Formula; Symmetry; Case; Theory; Remark; Result; experiment
Cu9Al27As18TeSe17; Pmm2; -; r2SCANh; -; formation energy -0.72 eV/atom; -
MnTiSe4; P2/m; -; r2SCAN+U+rVV10; -; formation energy -0.81 eV/atom; -
CuInTeS; #24; -; r2SCAN+rVV10; -; formation energy -0.44 eV/atom; -
Mg6NiO8; Fm-3m; -; r2SCAN+U; -; bulk modulus 155 GPa; -
Ca2Fe2Ni15; #166; (10-11) face; r²SCAN; -; surface energy 1.74 J/m2; -
Zn5SeS4; #82; -; r2SCAN+rVV10; -; formation energy -0.94 eV/atom; -
V64ZnAl31C32; P-6m2; -; r²SCAN; -; magnetic moment 0.00 μB/atom; -
Pt3ZrC32S16F48; #2; -; r2SCAN+D4; -; theoretical band gap 0.33 eV; -
Eu11Zn6Sb12; C2/m; (201) surface; r2SCAN+rVV10; -; surface energy 0.69 J/m2; -
layered hexagonal MgMoN2; -; -; r2SCAN+rVV10; -; formation energy -1.13 eV/atom; -
Sr2MnTiO6; #225; -; r2SCAN+U; -; formation energy -3.01 eV/atom; -
In3AsSe3; #8; -; QSGW with the vertex; -; "band gap by QSGW with the vertex 1.26 eV; least direct gap by QSGW with the vertex 1.28 eV"; -
Ag3P2O7; #74; (010) face; r²SCAN; -; surface energy 0.50 J/m2; -
SO2; #41; (211) face; r2SCAN+rVV10; -; surface energy 0.19 J/m2; -
TlBO2; #76; (100) face; r²SCAN; -; surface energy 0.20 J/m2; -
Dy4Zr3SnO14; R-3m; -; HSE06; 4f levels left out; theoretical least direct gap 4.83 eV; -
ZrTi3; P63/mmc; (10-12) surface; r²SCAN; -; work function 3.58 eV; -
AuCu3-type UGe3; -; -; r²SCAN; -; formation energy -0.32 eV/atom; formation enthalpy = -25.5 kcal/mol (298 K)
Ag32Zr7TiSe32; I-42m; -; HSEsol; -; volume 25.1 Å³/atom; -
pyrochlore Sc2Si2O7; #227; point defect Al_Si; the study of a defect (r2SCAN, along one configuration coordinate); -; "width of the defect's emission band at half its height, at 300 K 0.72 eV; defect's Huang-Rhys factor 17.2"; -
Ac2Au2Pb; #127; (201) face, slab: large; RPBE; -; adsorption energy of OH by RPBE -1.64 eV; -
Sc6Rh5; #71; -; r²SCAN; -; formation energy -0.95 eV/atom; -
SrCu4As2; #166; (10-11) face; PBEsol; -; work function 3.92 eV; -
rhombohedral PrAlO3; -; -; r²SCAN; -; "density 6.69 g/cm³; energy above competing phases -98 meV/atom"; -
MgCdSi2As4; I-4; -; G0W0 with spin-orbit coupling; -; theoretical band gap 2.04 eV; -
Sc3PbC; #221; -; r²SCAN; -; "shear modulus 84 GPa; Young's modulus 198 GPa"; -
rhombohedral SmOF; -; -; HSE06; 4f levels left out; "theoretical least direct gap 6.24 eV; theoretical band gap with spin-orbit coupling 6.22 eV"; -
fluorite-type CoSi2; #225; point defect Co_i; r²SCAN; -; "binding energy of one added Co atom 0.48 eV; volume that one added Co atom takes up 3.3 Å³; change of the cell's net moment with one Co atom added 0.00 μB"; -
Fe2Co2Al7; #12; -; r²SCAN; -; formation energy -0.30 eV/atom; -
Y3ScO6; #148; -; r²SCAN; -; "density 4.80 g/cm³; energy above competing phases -4 meV/atom; cohesive energy 7.20 eV/atom"; -
Co2Ga2Ge; P-3m1; -; r²SCAN; -; bulk modulus 164 GPa; -
Ta6Mo; #12; -; r2SCAN+rVV10; -; "density 16.01 g/cm³; energy above competing phases 6 meV/atom; cohesive energy 8.07 eV/atom; states at Fermi level 1.03 per eV per atom"; -